First-principles data

polar Pca2₁ phase of Hf0.5Zr0.5O2 with 6.25 cat.% Ca and compensating vacancies on 3.12% of O sites, (001) film, biaxial strain ε = -2%, one quasi-random cation arrangement in a Hf15Zr15Ca2O62 cell | PBEsol (remark: not checked against measurements) | a lattice parameter: 5.144 angstrom | b: 4.939 angstrom | c lattice parameter: 5.169 angstrom
InGaZnO4 (R3m) with Ge on 11.1% of the In sites (1.4×10²¹ cm⁻³), crystal with Ga and Zn in separate layers, periodic array of neutral dopants, at the undoped r2SCAN lattice, no spin-orbit coupling | r2SCAN (remark: the same calculation in HSE06 missed its lab check) | EF − E_VBM: 2.908 eV | increase in the optical gap ΔEg,opt: 1.172 eV | electron optical effective mass: 0.471 m0 | unscreened plasma energy ħω_p: 2.00 eV
a-SiO2 slab with 4.1 surface OH per nm², Mo(CO)6 adsorbed on a full inhibitor layer of bis(dimethylamino)dimethylsilane (bound by SiMe2(NMe2)2 + H* → SiC4H12N* + C2H7N; 2.1 per nm²), less one molecule per cell,, surface cell area 1.45 nm² | ωB97M-V//r2SCAN+rVV10 (remark: not checked against measurements; one patch of a glass that a learned potential made; the reference layer relaxed to a lower form; the slab has a lower form) | molecular adsorption energy (negative if bound): -0.65 eV
Cl_O in amorphous In-Ga-Zn-O (In:Ga:Zn = 10:1:1) | DD-PBE0 (remark: a learned potential made the glass; not checked against measurements; some sites trap no further electrons; some of its traps are shallow in r2SCAN, and may ionise in a larger cell) | transition energy E(+1/-1), standard deviation over sites: 0.46 eV
NiAl (space group Pm-3m), Zr on Ni's site | optB86b-vdW on r2SCAN geometries (remark: not checked against measurements) | Zr impurity formation energy, referenced to bulk Zr and bulk Ni: 2.81 eV
clean NiO(100), reaction Ni* + TiF4(g) → [1 Ti in Ni's place, with 2 F adsorbed]* + NiF2(g) at a top Ni atom (originally bonded to 5 O), 1.38 nm² supercell | ωB97M-V//r2SCAN+rVV10 (remark: not checked against measurements) | calculated reaction energy of the conversion reaction: 1.73 eV
amorphous InGaZnO4 of low density (5.24 g/cm³), In atom (neighbours O at 2.10, 2.10, 2.12, 2.19 and 2.23 Å; nearest metal Zn at 2.98 Å; 3.66 Å from the defect) at an O vacancy holding one H (charge 0; as H on metal; the missing O was bonded to 1 In, 1 Ga and 1 Zn; nearest metals Zn at 1.9 Å, In at 2.3 Å, Ga at 3.2 Å, In at 3.7 Å and In at 3.8 Å) | r2SCAN (remark: a learned potential made the glass; it may ionize in a larger cell; this form is never the stable one in HSE06) | Ns↑ − Ns↓ in the atom's PAW sphere: 0.015 electrons | p component of the local spin magnetization in the PAW sphere: 0.003 electrons | d spin density integrated over the atom's PAW sphere: 0.000 electrons
a-HfO2 slab with 6.7 surface OH per nm², reaction C3H7O* → C3H6 + O* + H* at a full inhibitor layer of isopropanol (bound by iPrOH + OH* → C3H7O* + H2O; 5.0 per nm²), surface cell area 1.19 nm² | transition-state theory on HSE06-D3(BJ)//r2SCAN+rVV10 (remark: r2SCAN+rVV10 missed its lab check on layers' densities and losses; a lower path may exist; one patch of a glass that a learned potential made; the loss may only thin the layer; with estimated vibrations) | log10(net TOF / s⁻¹) at 150 °C, without competing reactions: -11.1 | log10(net TOF / s⁻¹) at 250 °C, without competing reactions: -6.4 | log10(net TOF / s⁻¹) at 350 °C, without competing reactions: -3.3 | log10(net TOF / s⁻¹) at 450 °C, without competing reactions: -1.0
OsZr (space group Pm-3m), cell and coordinates from the r²SCAN meta-GGA | PBEsol + Boltzmann transport with a constant mean free path (remark: the same calculation in r2SCAN missed its lab check) | Hall carrier density at 295 K from the absolute value of the average Hall coefficient: 2.08 ×10²² cm⁻³ | Hall-effect mobility at 295 K per nm of carrier mean free path: 1.68 cm2/V·s
GaAs:Cd (F-43m, [Cd] = 1.4×10²¹ cm⁻³, 6.25% of the Ga sublattice), regularly spaced neutral dopants, constrained to the pristine r2SCAN cell, no SO coupling | LAK on r2SCAN geometries (remark: not checked against measurements) | CBM-referenced L-valley energy of the dopant-free host: 0.276 eV | Δ(EL − Ec) of the L conduction valley on doping: 0.004 eV
MgCp2 adsorbed on bare Pt(111), adsorbed as the whole molecule, 0.94 per square nanometre | vdW-DF2 (remark: partly dissociated, with a bond stretched by over 18%) | shortest bond from adsorbate Mg to surface Pt: 2.64 angstrom
additional lithium atom in the amorphous Si3N4 matrix, total charge +1, sample mean over the set of cells | r2SCAN (remark: a learned potential made the glass) | Bader charge of Li at the highest-energy point of the migration path: 0.86 e | transition-state total magnetic moment for migration: 0 Bohr magnetons | closest-atom distance from Li in the transition-state configuration for migration: 1.78 angstrom | E_strain(TS) of the amorphous host, migration: 0.86 eV
amorphous In-Zn oxide (In:Zn = 1:5), O atom (bonded to 1 In and 3 Zn; 2.60 Å from the defect) at interstitial H (charge -1; as a hydroxyl; nearest metals Zn at 2.3 Å, Zn at 2.3 Å, In at 2.5 Å, Zn at 2.6 Å and Zn at 2.6 Å) | HSE06 on r2SCAN geometries (remark: such values missed their lab check; a learned potential made the glass; it may ionize in a larger cell; metals trap two of the electrons, and in HSE06 such forms are almost never as stable as charge +1; includes a lasting rearrangement of the glass; the sign means little, as η is near 1) | ¹⁷O QCC (C_Q): -2.80 MHz
bare Mo(110), reaction MoO2Br2 → MoO2Br* + Br* at a full inhibitor layer of bis(dimethylamino)dimethylsilane (bound by SiMe2(NMe2)2 → SiC6H17N2* + ½ H2; 2.0 per nm²), 1.54 nm² cell | rev-vdW-DF2//r2SCAN+rVV10 (remark: not checked against measurements; the inhibitors move aside, over an unknown barrier) | reaction energy to the adsorbed products, relative to the separated reactants: -4.32 eV
a-Ga-Zn-O (cation ratio Ga:Zn = 1:2), O atom (bonded to 2 Ga and 1 Zn at 1.82 to 1.95 Å), quenched sample no. 2, free of defects | LAK on r2SCAN geometries (remark: such values missed their lab check; a learned potential made the glass) | ¹⁷O QCC (C_Q): 4.63 MHz
O3 adsorbed on hydroxylated bixbyite In2O3(111), with 3.4 bridging OH per nm², coverage 0.56 per nm², intact | RPBE-D3//r2SCAN+rVV10 (remark: not checked against measurements) | binding energy to the surface (negative if bound): -0.46 eV
PbPdCa (space group P-62m), cell and coordinates from the r²SCAN meta-GGA | LAK + Boltzmann transport with a constant mean free path (remark: the same calculation in r2SCAN missed its lab check) | ordinary low-field Hall coefficient RH for B ∥ a at 295 K (negative for electrons): 2.93 ×10⁻¹⁰ m³/C | 295 K low-field ordinary Hall coefficient (B along c, electrons negative, holes positive): 8.63 ×10⁻¹⁰ m³/C | ordinary ⟨RH⟩ (295 K, B → 0, orientation average): 4.83 ×10⁻¹⁰ m³/C
gaseous AsF2, name: arsenic difluoride | ωB97M-V//ωB97X-D3(BJ) (remark: not checked against measurements) | IE_v: 9.18 eV | adiabatic ionization potential: 9.02 eV | VEA: 0.93 eV | adiabatic EA: 1.15 eV | anion vertical detachment energy: 1.32 eV
crystalline InGaZnO4 (R3m) containing 7.7×10²⁰ cm⁻³ of substitutional Si on 6.25% of the In positions, Ga and Zn ordered into separate layers, periodic impurities in the neutral charge state, lattice vectors from r2SCAN before doping, SOC off | LAK on r2SCAN geometries (remark: not checked against measurements) | change in VBM energy due to doping, with the host atom cores as reference: 0.009 eV | unfolded spectral weight of the valence band maximum: 97 % | atom-projected weight of Si at the valence band edge EV: 0.0 % | energy shift of the bottom of the conduction band on doping, with the cores of the host atoms lined up: -0.069 eV | CBM spectral weight: 99 % | percentage contribution of silicon to the conduction band minimum (CBM): 1.0 %
dissociative electron attachment to gas-phase Re(OH) giving OH⁻ and Re | r2SCAN-D4//ωB97X-D3(BJ) (remark: not checked against measurements; includes a large, rough spin-orbit shift) | reaction threshold energy from thermochemistry at 0 K: 2.19 eV
bare W(110) slab, WOCl4 adsorbed on a full inhibitor layer of butanethiol (bound by BuSH → C4H9* + S* + ½ H2; 2.7 per nm²), less one molecule per cell,, surface cell area 1.48 nm² | r2SCAN+rVV10 (remark: not checked against measurements) | molecular adsorption energy (negative if bound): -3.96 eV
interstitial B at the (114)[1-10] symmetric tilt grain boundary in C11b MoSi2, one solute atom per 0.81 nm² | RPBE (remark: not checked against measurements; the fracture surfaces are metastable) | Rice-Wang ΔW_sep per solute, most favorable free-surface site on either side of the fracture (< 0 embrittling): -0.70 eV
N_O in amorphous In-Ga-Zn-O (In:Ga:Zn = 4:2:3), charge -1, as a nitride ion, with N bonded to Ga at 1.88 Å, Ga at 1.91 Å, In at 2.12 Å, In at 2.35 Å | r2SCAN (remark: a learned potential made the glass) | highest harmonic frequency from a partial Hessian of the defect atoms only: 671 cm^-1 | atoms-in-molecules (AIM) charge on that nitrogen atom: -1.58 e
Al/Co-terminated CoAl(110): Al(Me-amd)(C2H5)2* -> Al(C2H5)2* + Me-amd*, Me-amd: N,N'-dimethylacetamidinate | rev-vdW-DF2 | transition-state Al–N bond length for the bond being broken: 2.88 angstrom | ν_imag of the transition state (magnitude, slab frozen): 40 cm^-1 | Bader charge on the adsorbate in the transition state (net): -0.18 e | ΔZPE‡ (forward): 0.00 eV
SiH3I adspecies on the Si-terminated (011) surface of IrSi (cell axes b < a < c) | rev-vdW-DF2 (remark: some starts fell apart, so it may be short-lived) | shortest I–Si bond length between adsorbate and surface: 3.02 angstrom | max. Si-H bond length (adsorbate): 1.53 angstrom | adsorbate Si–I bond length: 2.50 angstrom
gas-phase dissociative electron attachment e⁻ + Ru(MeCp) → Ru + MeCp⁻ | B2GP-PLYP-D3(BJ)//ωB97X-D3(BJ) (remark: not checked against measurements; an atom's spin-orbit lowering may be too small) | reaction threshold energy from thermochemistry at 0 K: 1.76 eV
amorphous In-Ga-Zn oxide (In:Ga:Zn = 1:3:2), O atom (bonded to 3 Ga; 3.29 Å from the defect) at an O vacancy holding two H (charge 0; as two H on metals; the missing O was bonded to 1 In, 1 Ga and 2 Zn; nearest metals Zn at 1.7 Å, Ga at 1.9 Å, Zn at 2.3 Å, In at 2.4 Å and Zn at 3.5 Å) | r2SCAN (remark: not checked against measurements; a learned potential made the glass; with the core hole its sign may differ) | initial-state O 1s core-level binding energy shift relative to the O average in the defect-free film: -0.32 eV | O 1s binding energy shift in the initial-state approximation, relative to the same atom without the defect: 0.00 eV
alpha-Si3N4 (space group P31c), Fe on Si's site, on the 6c site with 4 N neighbours at a mean 1.74 Å | r2SCAN with HSE06 band edges (remark: this method missed its lab check) | lowest stable net charge: -2 e
gas-phase ion-pair formation e⁻ + ZnMe2 → ZnMe⁺ + CH3⁻ + e⁻ | CCSD(T)//ωB97X-D3(BJ) (remark: not checked against measurements) | reaction threshold energy from thermochemistry at 0 K: 10.42 eV
Ge (germanium), Fe_i defect, +1 charge state with 3 unpaired e⁻, excluding scattering by free carriers | r2SCAN + T-matrix and Boltzmann transport (remark: this method missed its lab check on dopants that give free carriers; leaves out scattering by the defect's spin or reorientation; rough, as its electronic state depends on the k-points; rough, as an atom is too loosely held to be harmonic) | lattice heat conductivity for 1 × 10¹⁷ defects per cubic centimetre at 300 K: 60.1 W m⁻¹ K⁻¹ | lattice thermal conductivity κL (300 K, 1e18 defects/cm³): 58.7 W m⁻¹ K⁻¹ | lattice thermal conductivity κl (300 K, 1e19 defects/cm³): 52.0 W m⁻¹ K⁻¹ | lattice thermal conductivity κL (300 K, 1e20 defects/cm³): 33.2 W m⁻¹ K⁻¹ | lattice thermal conductivity at 300 K for a defect concentration of 1 × 10²¹ cm⁻³: 13.0 W m⁻¹ K⁻¹
hydroxylated monoclinic ZrO2(-111) with 4.5×10¹⁴ cm⁻² bridging OH groups, reaction O-Hf(C5H5)(NMe2)2* + H2O → O-Hf(C5H5)(NMe2)(OH)* + HNMe2 (co-reactant's ligand exchange; following O-H* + HfCp(NMe2)3 → O-Hf(C5H5)(NMe2)2* + HNMe2; the grafted Hf is bonded to two O of the surface), 1.33 nm² supercell | HSE06-D3(BJ)//r2SCAN+rVV10 (remark: not checked against measurements) | binding energy before reaction (negative if bound): -1.23 eV | E_rxn (separated products vs. separated reactants): -0.41 eV | best-site reaction energy including product desorption, from separated reactants to separated products (best of the sites found): -1.53 eV | reaction energy from separated reactants to adsorbed products, before desorption: -1.34 eV | desorption energy of the gaseous product: 0.93 eV
zinc blende Ge0.5Si0.5, Ag_Ge defect | DD-RSH-CAM | ZPL for capture of a valence-band hole (initial charge state -1): 0.54 eV